Crystal	Symmetry	System	Method	Remark	Result
Ti diffusion along the (11-22)[1-100] symmetric tilt grain boundary in hcp Ru	-	-	DFT (PBEsol)	the same calculation in r2SCAN missed its lab check	activation energy for migration of the Ti–vacancy pair on Ru sites along [1-100] 2.11 eV; activation energy for migration of the Ti–vacancy pair on Ru sites along [11-2-3] 1.49 eV
clean Cu(100)	-	surface Cu atom (bonded to 8 Cu, and to Cl of the adsorbate; 0.1 Å above the adsorbate-free surface's top heavy atom; one of 3 alike) beside reacted HCl (split into Cl (on Cu) and H (on Cu)), surface coverage 0.99 nm⁻²	r2SCAN ΔSCF on r2SCAN+rVV10 geometries	other products may be lower	Cu 2p3/2 binding energy (referenced to the Fermi level, calibrated to one measured line) 932.49 eV; ΔBE(Cu 2p3/2) vs. the substrate peak -0.31 eV; ΔBE_initial(Cu 2p3/2) vs. substrate peak -0.59 eV; screening component of the substrate-referenced copper 2p3/2 binding-energy shift 0.28 eV
ordered Hf0.5Zr0.5O2	Pc, #7	zirconium–oxygen divacancy (Va_Zr–Va_O), O position, neighbour shell 2 Hf + 2 Zr averaging 2.19 Å, spin moment 0 μB at q = +2, 1 μB at q = +1, metastable at q = +1	HISS	a lower electronic state was found; from an extrapolated curve; such values missed their lab check	reorganization energy in charge state +1, from the optimized geometry of charge state +2 5.05 eV
surface reaction MoCl5(ads) + Al(ads) → MoCl4(ads) + AlCl(ads) on Mo(321) bearing 5.4 preadsorbed Al per nm²	-	in-plane cell area 1.11 nm²	harmonic transition-state theory on r2SCAN+rVV10//rev-vdW-DF2	the same calculation in rev-vdW-DF2 missed its lab check on clean surfaces' barriers; it may split as it lands; may be too fast, as any rise to the separated fragments isn't counted	log10 of the forward reaction rate per site in s⁻¹ at unit coverages and 200 °C 10.9; log10 of the forward reaction rate per site in s⁻¹ at unit coverages and 300 °C 11.3; log10 of the forward reaction rate per site in s⁻¹ at unit coverages and 400 °C 11.6
amorphous InGaZnO4 surface model (OH coverage = 6.9 nm⁻²)	-	band of the bend of CH bonded to two C and O (mixed with the umbrella of CH3 bonded to C; 2 modes per cell) at the reacting site before the step O-AlMe(OiPr)* + H2O → O-Al(OH)(OiPr)* + CH4 (earlier: AlMe2(OiPr) monomer binds at O-H and loses Me as CH4), in-plane cell area of 1.2 nm²	DFT (PBEsol)	not checked against measurements; one small patch, and a learned potential made the glass; rough, from few k-points	in-plane infrared intensity Ix + Iy per cell 5.3 km/mol
substitutional nitrogen (N_O) near the interface in an amorphous Al2O3-on-InGaZnO4 stack, both layers amorphous	-	distance to interface 2 = 1.4 Å, in a-Al2O3, Al coordination number 3	HISS	one site in one model; a metastable level in HSE06; not converged with the cell's size; the same calculation in HSE06 missed its lab check	Et − Ev (+2/+1), a-InGaZnO4 1.84 eV
2H-phase MoTe2 (P63/mmc) with 4.17% Hf-for-Mo substitution (dopant concentration 5.4×10²⁰ cm⁻³)	-	bulk, supercell with neutral dopants, fixed undoped r2SCAN+rVV10 lattice, Wyckoff site symmetry mm2, spin-orbit coupling omitted	LAK on r2SCAN+rVV10 geometries	not checked against measurements; another form is close in energy, and other methods may prefer it	Hf contribution to the conduction band minimum 0.6 %; conduction band edge spin splitting (minority minus majority) 0.071 eV
a-In–Ga–Zn–O with cation ratio In:Ga:Zn = 1:4:1	-	Ga atom (with a share of the trapped electrons; neighbours O at 1.91, 1.93 and 1.97 Å; nearest metal Zn at 2.56 Å; 3.16 Å from the defect) at interstitial H (charge -1; as a hydroxyl; nearest metals Ga at 2.4 Å, Ga at 2.6 Å, Zn at 2.7 Å, Ga at 2.8 Å and In at 3.0 Å)	LAK ΔSCF on r2SCAN geometries	not checked against measurements; a learned potential made the glass; it may ionize in a larger cell; metals trap two of the electrons, and in HSE06 such forms are almost never as stable as charge +1; without the cell's charged background, about 0.2 eV higher per unit of positive charge	Ga 2p chemical shift in binding energy, referenced to the average of all Ga sites in the defect-free film -1.17 eV
the reaction Co(acac)3* → Co(CH3C(O)CHC(CH2)O)(acac)2* + H* on Si-terminated CoSi2(111) precovered with 16.1 Si per nm²	-	1.49 nm² cell, acac: acetylacetonate	r2SCAN+rVV10//rev-vdW-DF2	the same calculation in rev-vdW-DF2 missed its lab check on clean surfaces' barriers	Ea from the adsorbed reactant 2.28 eV; transition-state energy referenced to the vapor-phase reactant 0.00 eV
a 5-atom Mo cluster on bare monoclinic WO3(001)	-	lowest form found, unreacted with the surface	rev-vdW-DF2	the same calculation in r2SCAN+rVV10 missed its lab check	E_form per atom (vs. bulk metal) 1.65 eV; cluster binding energy per atom with respect to atoms in vacuum (> 0 if bound) 5.11 eV
gaseous Ga(C5Me5)Me	-	name: methyl(pentamethylcyclopentadienyl)gallium	binary-encounter-Bethe (BEB) theory on G0W0 levels//ωB97X-D3(BJ)	not checked against measurements	total EI cross section (50 eV) 32.9 Å²; total EI cross section (70 eV) 34.3 Å²; total EI cross section (100 eV) 33.0 Å²; total EI cross section (200 eV) 26.0 Å²; total EI cross section (500 eV) 15.3 Å²; total EI cross section (1000 eV) 9.35 Å²
unpassivated (010) face of β-Ga2O3	-	ordered monolayer of the alcohol C12H26O (R-OH → RO* + H*, R = dodecyl, H* on a surface anion), 2.91 molecules per square nanometre, with 2 in the computational cell	BEEF-vdW on rev-vdW-DF2 geometries	this kind of calculation missed its lab check; such changes were mostly too negative	WF shift vs. uncoated substrate (flat-band vacuum-level step) -1.32 eV
otherwise bare GaAs(110)	-	reaction CH3* + H* → CH4(g) (recombinative desorption) at two bonded surface atoms (Ga-CH3 and P-H), A = 1.35 nm² per surface cell	HSE06-D3(BJ)//r2SCAN+rVV10	r2SCAN+rVV10 missed its lab check on barriers; a higher saddle may lie on the way	activation energy 1.93 eV; reverse barrier from the adsorbed products 1.91 eV
shorted FeCAP made of (111)-oriented Pca21 Hf0.5Zr0.5O2 and Ru(0001) electrodes	-	6 cation planes, ordered alloy film, hcp Ru strained in-plane to the film, monodomain with abrupt interfaces, P from cubic fluorite, top electrode's first atomic layer swapped entirely for Pt, up-polarized (toward the top interface)	TASK on r2SCAN+rVV10 geometries	the same calculation in HSE06 missed its lab check	EC − EF at the interface that the polarisation points away from 2.18 eV; φBn at the interface where P points from the film into the electrode 2.49 eV; hole barrier height for polarization directed away from the interface 3.14 eV; hole Schottky barrier height with polarization pointing toward the interface 2.83 eV
HfO2 (polar orthorhombic, Pca2_1) co-doped with Y on 12.5% and Ge on 6.25% of cation sites, with charge-compensating vacancies on 3.12% of the O sublattice	-	σ = 0, Hf26Y4Ge2O62 SQS (one configuration), monodomain, direction 1 = longest axis, direction 3 = +P defined from the fluorite structure	r2SCAN+rVV10	functionals disagree widely	clamped-ion piezoelectric stress constant e33 0.49 C m⁻²; relaxed-ion minus clamped-ion piezoelectric constant e33 -1.51 C m⁻²
gas-phase abstraction Ti(N(CH3)2)2Cl2 + NH2 → Ti(CH3NCH2)(N(CH3)2)Cl2 + NH3	-	-	ωB97X-D3(BJ)	-	change in entropy from reactants to products at 298 K and 1 bar 6.6 J/(mol K); ZPE contribution to the enthalpy of reaction 8.8 kJ/mol
aqueous-phase H2O2 oxidation of the Si-Si bond in a Si(SiH3)(SnH3)(OH)-SiH3 cluster representing SiGeSn	-	stepwise oxidation mechanism, 3 additional explicit waters, etchant concentration 1 mol/L	ωB97M-V/SMD//B3LYP-D4	this method missed its lab check; the change with temperature is unreliable	effective activation Gibbs energy at 80 °C (maximum rise above the lowest preceding minimum, reactants included) 124.7 kJ/mol; log10(k_Eyring/s⁻¹) per bond at 80 °C with 1 mol/L etchant -5.6
F at the Σ3(112)[1-10] symmetric tilt GB in fcc Ir	-	solute coverage of 1.38 nm⁻²	r2SCAN meta-GGA	this method missed its lab check	segregation energy at the most favorable segregation site, referenced to the lowest-energy bulk Ir site (negative means segregation is favorable) -1.45 eV
oxidation of the Si–Ge bond in the SiGe cluster model Si(GeH3)(OH)2-GeH3 by HO2⁻ in water	-	stepwise oxidation mechanism, 6 additional explicit waters, etchant concentration 1 mol/L	ωB97M-V/SMD//B3LYP-D4	this method missed its lab check; ωB97M-V's barriers for Ge and SiGe are far above those from measured etch rates	effective activation Gibbs energy at 25 °C (maximum rise above the lowest preceding minimum, reactants included) 38.6 kJ/mol; log10(k_Eyring/s⁻¹) per bond at 25 °C with 1 mol/L etchant 6.0; dilute-limit log k at 25 °C (k = second-order Eyring rate constant per bond in M⁻¹ s⁻¹) 9.0
diffusion of the pair of substitutional Mo and a vacancy on Al sites along the Σ3 (112)[1-10] symmetric tilt grain boundary in L12 Al3Sc	-	-	r2SCAN meta-GGA	not checked against measurements	defect segregation energy, E_seg, from the Al3Sc bulk to the boundary (negative for attraction) -1.43 eV
Ru at the coincidence interface of Mo(110) with Ru(0001)	-	lowest-energy site, 1 solute per 1.05 nm², 15:16 coincidence of surface cells, 24.7° rotation, Ru strained 3% and 0.9%	r2SCAN meta-GGA	an idealized interface, with no sites tried inside the Ru	distance between the ruthenium solute and its closest ruthenium neighbor 2.50 Å; smallest Ru-Mo spacing around the Ru solute 2.60 Å; atoms-in-molecules (AIM) charge of the Ru solute atom -0.68 e; Voronoi volume VV of solute Ru 15.6 Å^3
pristine m-ZrO2(-111) surface	-	band of the Hf-O stretch of O bonded to Hf and two Zr (mixed with the skeletal bend at Zr bonded to seven O; one mode per cell) at the reacting site after the step HfCl4 → HfCl3* + Cl*, in-plane cell area of 1.3 nm²	DFT (PBEsol)	not checked against measurements; the product may have lower forms; rough, from few k-points	in-plane infrared intensity Ix + Iy per cell 380 km/mol
gaseous Zn(NMe2)	-	name: (dimethylamido)zinc	binary-encounter-Bethe (BEB) theory on G0W0 levels//ωB97X-D3(BJ)	not checked against measurements	total EI cross section (8 eV) 0.0470 Å²; total EI cross section (10 eV) 0.679 Å²; total EI cross section (12 eV) 1.32 Å²; total EI cross section (15 eV) 2.52 Å²; total EI cross section (20 eV) 4.93 Å²; total EI cross section (30 eV) 8.40 Å²
zinc-blende GaAs	F-43m	interstitial Co, charge +1, spin 1, about Td symmetry, nucleus: As with 4 Ga at 2.45 to 2.46 Å, 6.34 Å from the atom with the most spin, mean of 24 alike	PBEsol on HSE06 geometries	-	quadrupole coupling constant e²qQ/h of ⁷⁵As 3.52 MHz; local spin population from Voronoi analysis 0.003 electrons
a-In–Ga–Zn–O with cation ratio In:Ga:Zn = 2:1:2	-	Zn atom (bonded to 4 O; 3.62 Å from the defect) at an O vacancy holding one H (charge -1; as H on metal; the missing O was bonded to 1 In, 1 Ga and 1 Zn; nearest metals Ga at 1.8 Å, Zn at 1.9 Å, Zn at 2.5 Å, In at 2.7 Å and Ga at 3.6 Å)	r2SCAN meta-GGA	not checked against measurements; a learned potential made the glass; it may ionize in a larger cell; metals trap two of the electrons, and in HSE06 such forms are almost never as stable as charge +1; without the cell's charged background, about 0.2 eV higher per unit of positive charge; with the core hole its sign may differ	Zn 1s binding energy shift in the initial-state approximation, relative to the Zn mean in the pristine film -0.49 eV; defect-induced initial-state shift in the Zn 1s binding energy of the same atom -0.04 eV
amorphous In-Ga oxide (In:Ga = 1:2)	-	Ga atom (bonded to 5 O; to 4 O without the defect; 3.19 Å from the defect) at an O vacancy holding two H (charge +2; as one H on metal and a hydroxyl; the missing O was bonded to 3 Ga; nearest metals Ga at 1.8 Å, Ga at 2.3 Å, Ga at 2.7 Å, Ga at 3.0 Å and Ga at 3.0 Å)	r2SCAN meta-GGA	not checked against measurements; a learned potential made the glass; without the cell's charged background, about 0.2 eV higher per unit of positive charge; with the core hole its sign may differ	Ga 1s binding energy shift in the initial-state approximation, relative to the Ga mean in the pristine film 0.49 eV; defect-induced initial-state shift in the Ga 1s binding energy of the same atom 0.02 eV
the reaction CH4* → CH3* + H* on Al/Cu-terminated θ-CuAl2(101)	-	-	r2SCAN+rVV10//rev-vdW-DF2	not checked against measurements	reaction energy with each species adsorbed separately -0.12 eV
pristine monoclinic HfO2(-111)	-	one impact of a neutral 25 eV Ar atom, 55° off-normal incidence, trajectory 1.80 Å from Hf 1.2 Å beneath the top and 1.58 Å from O 0.4 Å beneath the top, 0 K substrate	r2SCAN+rVV10 on r2SCAN geometries	not checked against measurements; one trajectory, not a mean	post-impact energy of the relaxed slab and all species leaving it, kinetic energy excluded, with respect to the original slab and the isolated projectile 1.42 eV
amorphous In-Ga-Zn oxide (In:Ga:Zn = 2:1:3)	-	Zn atom (bonded to 4 O; 3.18 Å from the defect) at interstitial H (charge -1; as a hydroxyl; nearest metals Zn at 2.5 Å, Zn at 2.5 Å, In at 2.7 Å, Ga at 2.7 Å and Zn at 3.2 Å)	r2SCAN meta-GGA	not checked against measurements; a learned potential made the glass; it may ionize in a larger cell; metals trap two of the electrons, and in HSE06 such forms are almost never as stable as charge +1; without the cell's charged background, about 0.2 eV higher per unit of positive charge; with the core hole its sign may differ	Zn 1s binding energy shift in the initial-state approximation, relative to the Zn mean in the pristine film 0.29 eV; defect-induced initial-state shift in the Zn 1s binding energy of the same atom 0.10 eV
gas-phase reaction of MoBr4 with (CH3)2NNH2 to form Mo(CH3N(CH3)NH)Br3 by proton transfer and HBr elimination	-	-	ωB97X-D3(BJ)	-	change in entropy from reactants to products at 298 K and 1 bar -16.8 J/(mol K); ZPE contribution to the enthalpy of reaction -12.3 kJ/mol
ZB indium phosphide	-	interstitial Pt (Pt_i) diffusion, path: the lowest for long-range travel, charge 0	HSE06 hybrid DFT	the same calculation in r2SCAN missed its lab check	volume of migration, defined as +∂Em/∂p -2.5 Å^3; lowest slope of migration energy vs. tensile biaxial strain in the (001) plane among hop orientations 8 meV/%; biaxial strain sensitivity of the activation energy for migration, (001) plane, tension positive, signed maximum over orientations 11 meV/%; lowest (signed) strain coefficient of the migration energy among orientations, under uniaxial tension along [110] -26 meV/%; largest (most positive) strain coefficient of the migration energy among orientations, under uniaxial tension along [110] 34 meV/%
aqueous cleavage of the Si-Si bond of Si(OH)-Si at a corner of a ten-atom cage cut from silicon and capped with H, as on a (111) face (a cluster model of silicon) by acid hydrolysis with H3O⁺	-	3 additional explicit water molecules, 1 M etchant, direct pathway without adduct formation	LC-ωPBE-D3(BJ)/SMD//B3LYP-D4	this method missed its lab check; probably too high, as the hydronium must stay beside the bond	Gibbs energy change ΔG for forming the prereaction complex from the separated reactants at 25 °C 27.7 kJ/mol; free energy of activation (ΔG‡) measured from the separate reactants for Si-Si bond rupture accompanied by Si-O bond formation and 3 hydrogen transfers at 25 °C 173.3 kJ/mol; free energy of the product complex with respect to the isolated reactants at 25 °C -18.0 kJ/mol